Zn3Hg2Se4Te (space group R3m, no. 160) / Stillinger-Weber (force field) / incompressibility 64 GPa
Pd5SnGe (space group P4/mmm) / PBEsol / incompressibility 175 GPa
Cu4Mg4SrBa (space group Cmmm, no. 65) / PET-OMat-S (machine-learned potential) / incompressibility 38 GPa
SnZrTe4 (space group I-4, no. 82) / PET-OMAD-S (machine-learned potential) / incompressibility 12 GPa
Zr2MgGe (space group P4/mmm, no. 123) / HSE06 / incompressibility 98 GPa
Pt2YMg (space group Fm-3m, no. 225) / PET-OMAD-S (machine-learned potential) / incompressibility 115 GPa
Ti2NbSn (space group Cmcm) / PBEsol / incompressibility 139 GPa
SnInZn2Pd4 (space group P4/mmm, no. 123) / PET-OMAD-S (machine-learned potential) / incompressibility 139 GPa
CaCAs2 (space group R-3m, no. 166) / PET-MAD-S 1.6 (machine-learned potential) / incompressibility 33 GPa
MoNbZr2N4 (space group Pmm2, no. 25) / PBEsol / incompressibility 303 GPa
Ta2MgC (space group P6_3/mmc, no. 194) / PBEsol / incompressibility 151 GPa
BiMgRbCl6 (space group P312, no. 149) / PET-OMAD-S (machine-learned potential) / incompressibility 15 GPa
PbHf4Ge (space group I422, no. 97) / MACE-MPA-0 (machine-learned potential) / incompressibility 119 GPa
Na4BaSb2 (space group R-3m) / PET-MAD-S 1.6 (machine-learned potential) / incompressibility 23 GPa
Mg5STe4 (space group I-4m2, no. 119) / PBEsol / incompressibility 39 GPa
SnPbSi2O8 (space group C2/m) / PET-OMAD-S (machine-learned potential) / incompressibility 217 GPa